Formula, Case, Method, Remark, Gallium 2p3/2 core-electron binding energy shift (ΔCEBE) from the same level in the substrate [eV], Initial-state contribution to the Ga 2p3/2 core-level shift relative to the substrate peak [eV], Relaxation contribution to the Ga 2p3/2 chemical shift with respect to the substrate peak [eV]
pristine surface of amorphous InGaZnO4, "surface Ga atom (bonded to 3 O, and to C of the adsorbate; 0.8 Å below the adsorbate-free surface's top heavy atom) beside the adsorbed product of the step AlMe2* → AlMe* + Me* (earlier: AlMe3 monomer dissociates at its bond to Me), surface coverage 0.86 nm⁻²", r2SCAN ΔSCF on r2SCAN+rVV10 geometries, "its lab check passed, but had no case like this; one small patch, and a learned potential made the glass; the product may have lower forms", 0.06, -0.15, 0.21